DFT results

crystal, space group, case, functional, lattice constant a [Å], lattice constant c [Å], density [g/cm³], mean distance to the nearest neighbour [Å], mean distance from the K site to its 12 nearest neighbours [Å]
KOsBr6, R-3m, at p = 1 GPa, HSE06, 7.056, 19.19, 4.268, 2.637, 3.952